Calculated properties

ScMgCu₄In₂ (P4/mmm) / r²SCAN / absorption cross section per unit volume of a small sphere in water from 400 to 700 nm 17 μm²/μm³ / absorption cross section per unit volume of a small sphere in water from 700 to 1350 nm 4.8 μm²/μm³
Cs₈Au₂S₃ (Cmmm) / r2SCAN+rVV10 / 5p orbital population per Cs atom (occupied states) 6.0 / cesium 5p band centre (filled states only, valence band top at zero) -8.73 eV / 5d orbital population per Au atom (occupied states) 10 / gold 5d band centre (filled states only, valence band top at zero) -2.89 eV / 3p orbital population per S atom (occupied states) 5.4 / sulfur 3p band centre (filled states only, valence band top at zero) -0.46 eV